DFT results

A slab model of the (110) surface of InAs (≈9-Å-thick layer) was studied in PBE, where its calculated bandgap energy equals 0.97 eV.